Calculated properties

r2SCAN run on In₂Cu₉Ca (R3̄m, no. 166) finished: formation enthalpy = -0.1 eV atom⁻¹